Q: What does r²SCAN give for Sr$_2$IrSn$_2$ in C2/m?
A: The permittivity at 633 nm (ε1) is 3.2 and the permittivity at 633 nm (ε2) is 12.

Q: What does r²SCAN give for CaMgCu2Ga2 in P-3m1?
A: The states at the Fermi level per eV per atom of its element (Ca 3d) is 0.41, the states at the Fermi level per eV per atom of its element (Cu 3d) is 0.084, the states at the Fermi level per eV per atom of its element (Ga 4s) is 0.034 and the states at the Fermi level per eV per atom of its element (Ga 4p) is 0.57.